Computed values

- YHfN [P-6m2, no. 187]: DFT-PBEsol second-order elastic constant C33 223.5 GPa, second-order elastic constant C44 53.46 GPa, Hill-averaged Poisson ratio 0.239, polycrystalline longitudinal elastic wave velocity vl 4.949 km/s, transverse sound velocity vt of the polycrystalline aggregate 2.897 km/s, θD^el 371.4 K
- Hg2SiS4 [I-4, no. 82]: DFT-PBEsol harmonic mean of the directional hole effective masses 0.867 m_e, Hill shear modulus 19.91 GPa, E_VRH 50.44 GPa, second-order elastic constant C11 61.89 GPa, second-order elastic constant C12 37.93 GPa, second-order elastic constant C13 23.65 GPa
- In2Au3As5 [R3m, no. 160]: MACE-MPA-0 (machine-learned potential) formation energy from the elements 0.09 eV/atom
- Hf2NbAl [P4/mmm, no. 123]: SCAN+rVV10 atomic volume 18.8 A^3/atom